Calculated properties

compound; symmetry; case; method; remark; bulk modulus B_0 [GPa]; measured
KScO2; P63/mmc; at 10 GPa; HSE06; -; 149; -
Pd₅In; C2/m; -; PET-OMat-S (machine-learned potential); -; 148; -
Ca₄BiSe₂Cl; I4/mmm; -; HSE06; -; 41; -
ordered InSe₀.₅S₀.₅; P2₁/m; -; r²SCAN+D3(BJ); doubtful; 28; -
CaTiCl₆; R3̄; -; PET-OMat-S (machine-learned potential); -; 13; -
SrTaNO₂; P4mm; -; SevenNet-l3i5 (machine-learned potential); -; 134; -
InAs; P6₃mc; fixed InSb cell; PBEsol; -; 17; unstrained InAs (F-43m): bulk modulus = 61 GPa
TiTaNbCo; F4̄3m; fixed TiTaMoCo cell; r2SCAN; -; 183; -
Sr₅PbTe₆; P3̄1m; -; PET-MAD-S 1.6 (machine-learned potential); -; 36; -
Pd4CuGa; C2/m; -; PET-OMAD-S (machine-learned potential); -; 174; -
MnCo₂Ga₃; P4/mmm; -; PBEsol; -; 175; -
YNbO₄; I4₁/amd; -; r2SCAN; -; 137; -